DFT results

At the r2SCAN+rVV10 on r2SCAN geometries level, interstitial Co in amorphous TiSi2O6 (charge -1, Fermi level at mid-gap, mean over cells' lowest sites) (remark: not checked against measurements; a learned potential made the glass; charge or spin leaves the guest in some cells; an electronic state is unsure) shows a heat of solution relative to bulk Co of 3.61 eV and an insertion energy relative to an isolated Co atom of -1.28 eV.